Simulation summary

| Formula | Case | Theory | Remark | Result |
|---|---|---|---|---|
| amorphous HfO2 with 6.7 F per nm² | reaction MoCl5 → MoCl4* + Cl* at a full inhibitor layer of (dimethylamino)trimethylsilane (bound by SiMe3(NMe2) + F* → C2H6N* + SiC3H9F; 2.5 per nm²), 1.19 nm² cell | r²SCAN+rVV10 | not checked against measurements; a surface atom is drawn up, over an unknown barrier; one patch of a glass that a learned potential made; the slab has a lower form | adsorbed-product state energy with respect to the isolated reactants -1.47 eV |
| bare ruthenium(0001) | reaction Ru(tmm)(CO)3 → Ru(tmm)(CO)2* + CO* (Ru(tmm)(CO)3 = tricarbonyl(trimethylenemethane)ruthenium) at a full inhibitor layer of butyl(dimethylamino)dimethylsilane (bound by SiMe2(nBu)(NMe2) → SiC8H20N* + ½ H2; 1.9 per nm²), less one molecule per cell,, supercell area of 1.57 nm² | optB88-vdW//r²SCAN+rVV10 | not checked against measurements | ΔE_TS (vs. separated reactants) -3.11 eV; E_a from the adsorbed state 0.16 eV; ΔE_TS, inhibited minus uninhibited surface, each at its best site 0.04 eV; adsorbed-product state energy with respect to the isolated reactants -3.14 eV |
| TiN(111) with θ(O) = 1 at the next N sites and θ(H) = 1/3 on top of the O | reaction O-H* + Ru(PhEt)(Et-chd) → O-Ru(Et-chd)(PhEt·H)* (Ru(PhEt)(Et-chd) = (1-ethyl-1,4-cyclohexadiene)(ethylbenzene)ruthenium), supercell area of 0.93 nm² | RPBE//r²SCAN+rVV10 | not checked against measurements; the path runs on past a lower product | adsorbed-product state energy with respect to the isolated reactants 1.89 eV |
| bare tungsten(110) | reaction Hf(NMe2)4 → C8H23HfN4* + H* (by C-H scission; Hf(NMe2)4 = tetrakis(dimethylamido)hafnium) at a full inhibitor layer of (dimethylamino)dimethyl(octyl)silane (bound by SiMe2(nOct)(NMe2) → SiC11H26N* + CH3*; 1.3 per nm²), less one molecule per cell,, supercell area of 1.48 nm² | r²SCAN+rVV10 | - | q_B(reacting C, TS) from Bader charge analysis 0.22 e; q_B(reacting H, TS) from Bader charge analysis -0.20 e |
| methylated amorphous SiO₂ with 2.8 Si-CH₃/nm² and 1.4 OH/nm² (model of SiOCH) | reaction O-H* + Cu(dmap)2 → O-Cu(dmap)* + Hdmap (Cu(dmap)2 = bis(1-dimethylamino-2-propoxo)copper), 1.45 nm² slab cell, gas phase at 10 Pa | transition-state theory on HSE06-D3(BJ)//r²SCAN+rVV10 | r2SCAN+rVV10 missed its lab check on sticking probabilities; one patch of a glass that a learned potential made; the slab may have a lower form | log10(r_net / s⁻¹) per site at 150 °C, competing reactions neglected 3.7; log10(r_net / s⁻¹) per site at 250 °C, competing reactions neglected 4.1; log10(r_net / s⁻¹) per site at 350 °C, competing reactions neglected 4.1; log10(r_net / s⁻¹) per site at 450 °C, competing reactions neglected 3.8 |
| bare copper(110) | HfCl4 adsorbed on a full inhibitor layer of aniline (bound by aniline → C6H6N* + ½ H2; 3.7 per nm²), supercell area of 1.08 nm² | r²SCAN+rVV10 | - | nearest-neighbour distance from the molecule's Hf to inhibitor C 2.74 Å; h(Hf) of the precursor above the uppermost heavy atom of the unperturbed layer 1.2 Å; adsorbate net charge from Bader analysis -0.09 e |